TaNb2VIr4Ge4 [Pmm2] | Meep, on r2SCAN with the gap of HSE06 | TM transmittance of the wire-grid polarizer at 365 nm 58 %
tetragonal YTaIr₂Sb₂ [I4̄2d], gap: HSE06, wavelength: 365, period: 100, width: 30, height: 150 | an index that was given by hand (remark: with an index that was given by hand) | TM transmittance of the wire-grid polarizer at 365 nm 58 % | thin-film refractive index (n) at λ = 365 nm 4.02 | film extinction coefficient at 365 nm 2.49
Ca12Al8Sb15As [Pm] | Meep, on r2SCAN with the gap of HSE06 | TM transmittance of the wire-grid polarizer at 365 nm 58 %